DFT results

α-cristobalite SiO2(101) surface with 4.9 single silanol groups per nm², band of the bend of OH bonded to Si (mixed with the Si-O stretch of OH bonded to Si; motion of the slab's own bonds; the higher in wavenumber of 2 such; one mode per cell) at the reacting site before the step O-MoOCl3* + H → O-MoOCl2* + HCl (earlier: MoOCl4 binds at O-H and loses Cl as HCl), 1.6 nm² cell by rev-vdW-DF2 (remark: such values missed their lab check in r2SCAN+rVV10) -> ν̃_harm 965 cm-1
bare Mo(110), band of the antisymmetric C-H stretch of CH3 bonded to N (2 modes per cell) at the reacting site after the step SiMe3(NMe2) → SiMe3* + NMe2*, 1.1 nm² cell by rev-vdW-DF2 (remark: such values missed their lab check in r2SCAN+rVV10; the product may have lower forms) -> intensity-weighted centroid of the harmonic frequencies 2926 cm-1
monoclinic zirconium(IV) oxide in P21/c, No. 14, Al-Si pair (Al_Zr–Si_Zr), charge -1, C1 symmetry, local vibrational mode: the highest of 3 by r²SCAN (remark: its lab check passed, but had no case like this) -> ν_harm 895 cm-1, harmonic vibrational frequency (72-site supercell, single k-point) 895 cm-1, harmonic LVM frequency ω with ³⁰Si instead of ²⁸Si as the defect Si atom 884 cm-1
amorphous Si3N4 surface carrying 4.3 × 10¹⁴ NH2/cm² and 4.3 × 10¹⁴ NH/cm², band of the symmetric N-H stretch of hydrogen-bonded NH2 bonded to Si (one mode per cell) at the reacting site after the step N-H* + Hf(NMe2)4 → N-Hf(NMe2)3* + HNMe2, 1.2 nm² cell by r2SCAN+rVV10 (remark: such values missed their lab check in r2SCAN+rVV10; one small patch, and a learned potential made the glass; the product may have lower forms) -> ν̃_harm 3515 cm-1, harmonic frequency ω of the deuterated analog (D for H) 2541 cm-1
hydroxylated monoclinic HfO2(-111), with 2.3 terminal OH and 2.3 bridging OH per nm², band of the bend of OH bonded to two Hf (the higher in wavenumber of 2 such; one mode per cell) at the reacting site after the step O-H* + MoF6 → O-MoF5* + HF, 1.3 nm² cell by r2SCAN+rVV10 (remark: such values missed their lab check in r2SCAN+rVV10; other bonds also changed, which the equation doesn't show; the product may have lower forms) -> ν̃_harm 1058 cm-1, harmonic frequency ω of the deuterated analog (D for H) 767 cm-1
α-Al2O3(0001) (hydroxylated, bridging OH: 15.3 nm⁻²), band of the bend of OH bonded to Mo (one mode per cell) at the reacting site after the step O-MoCl4* + H2O → O-MoCl3(OH)* + HCl (earlier: MoCl5 binds at O-H and loses Cl as HCl), 1.4 nm² cell by GGA-PBEsol (remark: such values missed their lab check in r2SCAN+rVV10; the product may have lower forms) -> ν̃_harm 863 cm-1
2H-MoS2 in P63/mmc, Cl on S's site next to interstitial H, 2H polytype, at the measured lattice, charge -1, Cs symmetry, local vibrational mode: the highest of 4, mainly a stretch of Mo-H by RPBE -> harmonic vibrational frequency (72-site supercell, single k-point) 1297 cm-1
a-InGaZnO4 terminated by OH at an areal density of 6.9 nm⁻², band of the bend of OH bonded to Ga and In (the lower in wavenumber of 2 such; one mode per cell) at the reacting site after the step O-H* + Si(OEt)4 → O-Si(OEt)3* + EtOH, 1.2 nm² cell by GGA-PBEsol (remark: such values missed their lab check in r2SCAN+rVV10; one small patch, and a learned potential made the glass; the product may have lower forms; less sure, as it couples to atoms that were held) -> ν̃_harm 432 cm-1
boron nitride in F-43m, No. 216, interstitial B, charge +1, D2d symmetry, local vibrational mode: the 2nd highest of 2, degenerate by r²SCAN -> ν_harm 1407 cm-1, harmonic vibrational frequency with the defect's ¹¹B replaced by ¹⁰B 1442 cm-1
diamond-cubic germanium, Ga-O pair (Ga_Ge–O_i), at the measured lattice, charge -1, C1 but nearly Cs symmetry, local vibrational mode: the highest of 2, an asymmetric Ge-O-Ge stretch by RPBE -> harmonic vibrational frequency (64-site supercell, single k-point) 752 cm-1
zincblende cadmium(II) telluride, F-vacancy pair (F_Te–V_Cd), charge -1, Cs symmetry, local vibrational mode: the 2nd highest of 2 by HSE06 at r2SCAN's lattice -> harmonic vibrational frequency (64-site supercell, single k-point) 194 cm-1
Ir(111), with a quarter layer of O in fcc hollows (2×2), band of the wag of CH2 bonded to C and Ir (one mode per cell) at the reacting site after the step Pt(MeCp)Me3 → C9H15Pt* + H* (Pt(MeCp)Me3 dissociates at a C-H bond of the ring's methyl), 1.0 nm² cell by r2SCAN+rVV10 (remark: such values missed their lab check in r2SCAN+rVV10; the product may have lower forms) -> ν̃_harm 1120 cm-1
H2S-covered zinc-blende ZnS(110) (one molecule per topmost Zn, degree of dissociation into SH and H equal to 1/3), band of the torsion of SH bonded to Zn (mixed with the torsion of SH2 bonded to Zn; one mode per cell) at the reacting site before the step S-H* + HfCl4 → S-HfCl3* + HCl, 1.2 nm² cell by r2SCAN+rVV10 (remark: less sure, as it couples to atoms that were held) -> ν̃_harm 435 cm-1, harmonic frequency ω of the deuterated analog (D for H) 317 cm-1
(2×1)-reconstructed Si(100) surface with each dimer atom capped by a single H, band of the Si-H stretch of SiH bonded to three Si (4 modes per cell) at the reacting site before the step Si-H* + Hf(OMe)4 → Si-Hf(OMe)3* + MeOH, 1.2 nm² cell by GGA-PBEsol -> intensity-weighted centroid of the harmonic frequencies 2097 cm-1
hydroxylated hexagonal La2O3(0001), with 10.0 OH per nm², band of the antisymmetric La-O stretch of OH bonded to three La (mixed with the bend of OH bonded to three La; 2 modes per cell) at the reacting site after the step O-H* + MoO2Cl2 → O-MoO2Cl* + HCl, 1.2 nm² cell by r2SCAN+rVV10 (remark: such values missed their lab check in r2SCAN+rVV10; one of several forms of this termination; the product may have lower forms; less sure, as it couples to atoms that were held) -> intensity-weighted centroid of the harmonic frequencies 411 cm-1
Ru(0001) with 0.25 ML of O in hcp hollows, (2×2), band of the Hf-Cl stretch of Cl bonded to Hf (one mode per cell) at the reacting site after the step HfCl4 → HfCl3* + Cl*, 1.0 nm² cell by GGA-PBEsol (remark: such values missed their lab check in r2SCAN+rVV10; the product may have lower forms) -> ν̃_harm 357 cm-1
Au(111) with no preadsorbed species, band of the antisymmetric N-C stretch of CH3 bonded to N (mixed with the rock of CH3 bonded to N; one mode per cell) at the reacting site after the step SiMe3(NMe2) → SiMe3* + NMe2*, 1.2 nm² cell by r2SCAN+rVV10 (remark: such values missed their lab check in r2SCAN+rVV10; the real surface's full reconstruction is left out; the product may have lower forms) -> ν̃_harm 1146 cm-1, harmonic frequency ω of the deuterated analog (D for H) 1132 cm-1
zincblende aluminium arsenide in F-43m, No. 216, O-vacancy pair (O_As–V_Al), charge -2, C3v symmetry, local vibrational mode: the 3rd highest of 4, in a phonon gap by HSE06 at r2SCAN's lattice (remark: its lab check passed, but had no case like this) -> harmonic vibrational frequency (64-site supercell, single k-point) 269 cm-1
cubic indium monophosphide in F-43m, No. 216, P-on-In antisite defect, charge +1, Td symmetry, local vibrational mode: the highest of 4, mostly of atoms other than the defect's P, 2-fold degenerate, in a phonon gap by PBEsol at r2SCAN's lattice (remark: its lab check passed, but had no case like this; the structure changed as it relaxed; the cell may be too small) -> harmonic vibrational frequency (64-site supercell, single k-point) 275 cm-1